Task: estimate the PBEsol result for the point defect Mn_Co (next to 8 Al) in Al3Co4Ge (Pmmm) (site fraction 1/16).
Answer: ΔE_sub 0.76 eV

Q: What does HSE06 give for the point defect Cl_B in Rh3YB2 (P6/mmm) (site fraction 1/12) (remark: doubtful: the cell isn't fully relaxed)?
A: The ΔE_sub is 1.89 eV.